With r2SCAN+rVV10 on rev-vdW-DF2 geometries, we obtain for an ordered monolayer of the carboxylic acid C13H26O2 (R-COOH → RCOO* + ½ H2, R = dodecyl) on bare NiAl(110) (remark: not checked against measurements; a small difference, which magnifies errors) a differential reaction energy per molecule from 3.46 to 4.33 molecules/nm² (negative = favorable) of -2.6 eV. With DFT (r2SCAN), we obtain for an O atom (neighbours In at 2.03 Å (which has 4 O), Zn at 2.05 Å (3 O), In at 2.13 Å (5 O), In at 2.29 Å (6 O); 2.96 Å from the defect) at an O vacancy with one H 2.2 Å away (charge -1; as H on metal; the missing O was bonded to 1 In and 3 Zn; the metals nearest to the vacant site are Zn at 1.5 Å, In at 1.9 Å, Zn at 2.4 Å, Zn at 2.5 Å and Zn at 3.7 Å) in amorphous mixed oxide of indium, gallium and zinc in the atomic proportions 2:1:2 (remark: such values missed their lab check; a learned potential made the glass; metals trap two of the electrons, and in HSE06 such forms are almost never as stable as charge +1) a ¹⁷O QCC (C_Q) of -2.42 MHz and an electric field gradient asymmetry parameter of 0.77. With DFT (r2SCAN), we obtain for an O atom (bonded to 2 In and 1 Zn; 3.46 Å from the defect) at an O vacancy with one H 2.1 Å away (charge -1; as H on metal; the missing O was bonded to 2 In and 1 Ga; the metals nearest to the vacant site are Ga at 1.5 Å, In at 1.7 Å, In at 2.3 Å, Ga at 3.8 Å and In at 3.9 Å) in amorphous mixed oxide of indium, gallium and zinc in the atomic proportions 2:1:1 (remark: not checked against measurements; a learned potential made the glass; metals trap two of the electrons, and in HSE06 such forms are almost never as stable as charge +1; without the cell's charged background, about 0.2 eV higher per unit of positive charge; with the core hole its sign may differ) a ΔE_B(O 1s, initial state) with respect to the pristine-film O average of -0.29 eV and an O 1s binding energy shift without final-state effects, relative to the same atom in the absence of the defect of 0.05 eV. Calculations on the etch reaction AlF3(s) + 2 iPrOH(g) → AlF(OiPr)2(g) + 2 HF(g) of bulk AlF3 (space group R-3c) with HSE06-D3(BJ)//r2SCAN+rVV10 (remark: only r2SCAN+rVV10 has a lab check's verdict) yield an overall reaction energy, normalised to the number of atoms removed of 4.03 eV.